1. the fcc Rh(001) / 6.9 O atoms per nm² / fcc Rh(001) junction, listed from the bottom up, close-packed rows parallel: r2SCAN meta-GGA (remark: an idealized interface; a lower structure may exist) ⟨q_Bader⟩ of interlayer O -0.75 e, nearest-neighbour O–Rh spacing (minimum) 1.91 angstrom
2. D023 Al3Zr(114) / 2.6 O atoms per nm² / D023 Al3Zr(114) junction, bottom layer named first, in-plane close-packed rows parallel, upper lead aligned with lower lead: r2SCAN meta-GGA (remark: an idealized interface) ⟨q_Bader⟩ of interlayer O -1.81 e, nearest-neighbour O–Al spacing (minimum) 1.78 angstrom, nearest-neighbour O–Zr spacing (minimum) 2.16 angstrom
3. bcc Mo(110) / 14.2 O atoms per nm² / bcc W(110) junction, stacking listed from the bottom, up to 0.3% strain, close-packed rows aligned: r2SCAN meta-GGA (remark: an idealized interface) ⟨q_Bader⟩ of interlayer O -1.18 e, nearest-neighbour O–Mo spacing (minimum) 2.05 angstrom, nearest-neighbour O–W spacing (minimum) 2.07 angstrom
4. Os2Al3-type Ru2Al3(110)–O–Os2Al3-type Ru2Al3(110) junction with 8 O atoms per nm², listed in order from bottom to top, close-packed rows aligned in plane: r2SCAN meta-GGA (remark: an idealized interface; a lower structure may exist) ⟨q_Bader⟩ of interlayer O -1.78 e, nearest-neighbour O–Al spacing (minimum) 1.80 angstrom, nearest-neighbour O–Ru spacing (minimum) 2.30 angstrom
5. W/O/W sandwich with bcc (110) leads and an O coverage of 28.2 atoms/nm², listed in order from bottom to top, close-packed rows aligned in plane: r2SCAN meta-GGA (remark: an idealized interface; a lower structure may exist) ⟨q_Bader⟩ of interlayer O -1.08 e, nearest-neighbour O–W spacing (minimum) 2.00 angstrom
6. MnP-type NiSi(010)–O–MnP-type NiSi(010) junction with 3.5 O atoms per nm², listed in order from bottom to top, close-packed rows aligned in plane: r2SCAN meta-GGA (remark: an idealized interface; a lower structure may exist) ⟨q_Bader⟩ of interlayer O -1.71 e, nearest-neighbour O–Si spacing (minimum) 1.65 angstrom, nearest-neighbour O–Ni spacing (minimum) 2.88 angstrom
7. 3.5 O atoms per nm² between two hcp Ru(10-10) crystals, listed in order from bottom to top, close-packed rows aligned in plane: r2SCAN meta-GGA (remark: an idealized interface) ⟨q_Bader⟩ of interlayer O -0.87 e, nearest-neighbour O–Ru spacing (minimum) 1.93 angstrom
8. CsCl-type RuSi(110)–O–CsCl-type RuSi(110) junction with 6.7 O atoms per nm², listed in order from bottom to top, close-packed rows aligned in plane: r2SCAN meta-GGA (remark: an idealized interface; a lower structure may exist) ⟨q_Bader⟩ of interlayer O -1.57 e, nearest-neighbour O–Si spacing (minimum) 1.64 angstrom, nearest-neighbour O–Ru spacing (minimum) 2.16 angstrom
9. C54-TiSi2(001)/C54-TiSi2(001) interface containing O at an areal density of 15.3 × 10¹⁴ atoms/cm², named from the bottom of the stack upward, close-packed rows mutually parallel, a and c taken as the shortest and longest axes: r2SCAN meta-GGA (remark: an idealized interface; a lower structure may exist) ⟨q_Bader⟩ of interlayer O -1.54 e, nearest-neighbour O–Si spacing (minimum) 1.58 angstrom, nearest-neighbour O–Ti spacing (minimum) 1.92 angstrom
10. the B20 CoSi(001) / 28.6 O atoms per nm² / B20 CoSi(001) junction, listed from the bottom up, close-packed rows parallel: r2SCAN meta-GGA (remark: an idealized interface; a lower structure may exist) ⟨q_Bader⟩ of interlayer O -1.68 e, nearest-neighbour O–Si spacing (minimum) 1.59 angstrom, nearest-neighbour O–Co spacing (minimum) 2.02 angstrom
11. layer of oxygen (7.1 atoms/nm²) sandwiched between two (110) surfaces of C11b-type MoSi2, listed in order from bottom to top, close-packed rows aligned in plane: r2SCAN meta-GGA (remark: an idealized interface; a lower structure may exist) ⟨q_Bader⟩ of interlayer O -1.70 e, nearest-neighbour O–Si spacing (minimum) 1.59 angstrom, nearest-neighbour O–Mo spacing (minimum) 2.11 angstrom
12. MnP-type PtSi(010)–O–MnP-type PtSi(010) junction with 7.5 O atoms per nm², listed in order from bottom to top, close-packed rows aligned in plane: r2SCAN meta-GGA (remark: an idealized interface; a lower structure may exist) ⟨q_Bader⟩ of interlayer O -1.68 e, nearest-neighbour O–Si spacing (minimum) 1.60 angstrom, nearest-neighbour O–Pt spacing (minimum) 3.03 angstrom